Computed values

Calculations on the reaction Mo(PhEt)2 → Mo(PhEt)* + PhEt* (Mo(PhEt)2 = bis(ethylbenzene)molybdenum) at a full inhibitor layer of ethanol (bound by EtOH → C2H5O* + ½ H2; 5.9 per nm²) on clean (110) facet of Mo (1.54 nm² supercell, gas pressure 10 Pa) with transition-state theory on r²SCAN+rVV10 (remark: not checked against measurements; a by-product's leaving isn't counted; from a constrained structure, not a true saddle; the inhibitors move aside, over an unknown barrier; the top may be a constrained point on the way into the layer; with estimated vibrations) yield a log10 of the net rate per site in s⁻¹ at 150 °C, ignoring competing reactions of -38.8, a log10 of the net rate per site in s⁻¹ at 250 °C, ignoring competing reactions of -31.6 and a log10 of the net rate per site in s⁻¹ at 350 °C, ignoring competing reactions of -26.6.

With transition-state theory on rev-vdW-DF2//r²SCAN+rVV10, we obtain for the reaction butanal → C4H7O* + H* (by C-H scission) on clean (111) facet of Pt (1.07 nm² supercell, gas pressure 10 Pa) (remark: this method missed its lab check on sticking probabilities; assumes that the H is carried off; its electronic state is in doubt) a log10 of the net rate per site in s⁻¹ at 150 °C, ignoring competing reactions of 4.3, a log10 of the net rate per site in s⁻¹ at 250 °C, ignoring competing reactions of 3.6, a log10 of the net rate per site in s⁻¹ at 350 °C, ignoring competing reactions of 2.8 and a log10 of the net rate per site in s⁻¹ at 450 °C, ignoring competing reactions of 2.2.

Calculations on the reaction MoF5* + H2 → MoHF4* + HF on AlN(0001), with NH2 on three in four of the top Al atoms and NH3 on the rest, carrying the product of N-H* + MoF6 → N-MoF5* + HF (1.00 nm² cell, gas at 10 Pa) with transition-state theory on ωB97M-V//r²SCAN+rVV10 (remark: not checked against measurements; a lower path may exist; the adsorbed by-product has given its proton to another atom; the polar slab has an unscreened field; the precursor's own reaction is doubtful; the reference surface relaxed to a lower form) yield a log10 of the net rate per site in s⁻¹ at 150 °C, ignoring competing reactions of -16.2, a log10 of the net rate per site in s⁻¹ at 250 °C, ignoring competing reactions of -12.8, a log10 of the net rate per site in s⁻¹ at 350 °C, ignoring competing reactions of -10.5 and a log10 of the net rate per site in s⁻¹ at 450 °C, ignoring competing reactions of -8.9.

Calculations on the reaction MoCl5 → MoCl4* + Cl* at a full inhibitor layer of methanethiol (bound by MeSH + OH* → CH3S* + H2O; 4.5 per nm²) on amorphous Al2O3 with 7.2 OH per nm² (1.11 nm² cell, gas at 10 Pa) with transition-state theory on optB88-vdW//r²SCAN+rVV10 (remark: not checked against measurements; from a constrained structure, not a true saddle; in the adsorbed product the ligand only bridges to the surface; one patch of a glass that a learned potential made; the product can fall back, so it assumes a further step that takes 1 s; the slab has a lower form; with estimated vibrations) yield a log10 of the net rate per site in s⁻¹ at 250 °C, ignoring competing reactions of -19.1, a log10 of the net rate per site in s⁻¹ at 400 °C, ignoring competing reactions of -17.9 and a log10 of the net rate per site in s⁻¹ at 550 °C, ignoring competing reactions of -17.1.